Simulation summary

* amorphous SiO2 after drying, with exposed, strained Si and a free OH coverage of 1.4 per nm², reaction [C4H9S]* + Ru(tmm)(CO)3 → [C4H9S]Ru(tmm)(CO)2* + CO (Ru(tmm)(CO)3 = tricarbonyl(trimethylenemethane)ruthenium) at a full inhibitor layer of butanethiol (bound by BuSH → C4H9S* + H*; 0.7 per nm²), 1.45 nm² periodic slab model: ωB97M-V//r2SCAN+rVV10 (remark: not checked against measurements; one patch of a glass that a learned potential made; the slab has a lower form) final-state energy with products adsorbed, relative to reactants at infinite separation -0.02 eV, overall reaction energy, separated reactants to separated products 0.19 eV
* H-passivated 4H-SiC(0001) with one H atom per top-layer Si, reaction Mo(PhEt)2 → Mo(PhEt)* + PhEt (Mo(PhEt)2 = bis(ethylbenzene)molybdenum), 0.98 nm² periodic slab model: r2SCAN+rVV10 (remark: not checked against measurements; a structure isn't fully relaxed; on the hexagonally stacked one of this polytype's two terraces) overall reaction energy, separated reactants to separated products 0.46 eV
* clean Ru(0001), reaction C4H11O3Si* + H2O → Si(nBu)(OH)3 + OH* at a full inhibitor layer of butyltrihydroxysilane (bound by Si(nBu)(OH)3 → SiC4H11O3* + ½ H2; 5.1 per nm²), 1.57 nm² periodic slab model: RPBE//r2SCAN+rVV10 (remark: r2SCAN+rVV10 missed its lab check on layers' densities and losses) overall reaction energy, separated reactants to separated products -1.94 eV
* hydroxylated monoclinic HfO2(-111), with 2.3 terminal OH and 2.3 bridging OH per nm², reaction O-H* + HfCl4 → O-HfCl3* + HCl at a full inhibitor layer of butanethiol (bound by BuSH + OH* → C4H9S* + H2O; 3.8 per nm²), 1.31 nm² cell: optB88-vdW//r2SCAN+rVV10 (remark: not checked against measurements; other bonds change too) overall reaction energy, separated reactants to separated products -0.18 eV
* bare Ir(111), reaction Hf(NMe2)4 → C8H23HfN4* + H* (by C-H scission; Hf(NMe2)4 = tetrakis(dimethylamido)hafnium) at a full inhibitor layer of aniline (bound by aniline → aniline*; 1.3 per nm²), 1.59 nm² cell: rev-vdW-DF2//r2SCAN+rVV10 (remark: not checked against measurements) final-state energy with products adsorbed, relative to reactants at infinite separation -1.19 eV
* disordered RuO2 layer on Ru(0001), with 3.8 OH per nm² (a model of ruthenium's native oxide), reaction O-H* + MoO2Br2 → O-MoOBr2(OH)*, 1.57 nm² cell: r2SCAN+rVV10 (remark: not checked against measurements; one patch of a glass that a learned potential made; other bonds change too) final-state energy with products adsorbed, relative to reactants at infinite separation -1.14 eV
* a-MoO3 with 4.1 OH/nm² (Mo native oxide model), reaction O-H* + Hf(MeCp)2Me2 → O-Hf(MeCp)2Me* + CH4 (Hf(MeCp)2Me2 = dimethylbis(methylcyclopentadienyl)hafnium), 1.46 nm² periodic slab model: optB88-vdW//r2SCAN+rVV10 (remark: not checked against measurements; one patch of a glass that a learned potential made) overall reaction energy, separated reactants to separated products -3.15 eV
* bare TiN(100) surface, reaction LaCp3 → C15H14La* + H* (by C-H scission, on the surface's metal atoms; LaCp3 = tris(cyclopentadienyl)lanthanum) at a full inhibitor layer of aniline (bound by aniline → C6H6N* + ½ H2; 4.5 per nm²), less one molecule per cell,, 1.78 nm² periodic slab model: optB88-vdW//r2SCAN+rVV10 (remark: not checked against measurements; other bonds change too) final-state energy with products adsorbed, relative to reactants at infinite separation -0.19 eV